Calculated properties

Compound & Method & Remark & 0 K dissociation energy [eV] \\
\hline
the gas-phase dissociation WOCl4⁺ → WCl4 + O⁺ & ωB97M-V//ωB97X-D3(BJ) & not checked against measurements & 9.21 \\